| Crystal | System | Method | Remark | E_coads (both molecules before reaction, negative when bound) [eV] | ΔE_rxn with reactants and products at infinite separation [eV] | net energy change from separated reactants to separated products at the best site located [eV] | Reaction energy before product desorption (relative to isolated reactants) [eV] | Desorption energy E_des of the volatile product [eV] |
|---|---|---|---|---|---|---|---|---|
| amorphous SiO2 with 1.4 free OH per nm² | etch step (*O)3SiF + HF(g) + NH3(g) → (*O)2SiF2 + *OH + NH3(g) (HF breaking the Si-O back bond, with NH3 as the proton's relay), at the Si that starts bonded to F at 1.58, O at 1.63, O at 1.63 and O at 1.65 Å, whose 1.65 Å bond breaks, 1.45 nm² cell | rev-vdW-DF2//r²SCAN+rVV10 | not checked against measurements; one patch of a glass that a learned potential made; one site of one small amorphous model; the surface is metastable, as it has a lower form | -1.24 | -1.79 | -1.83 | -2.37 | 0.58 |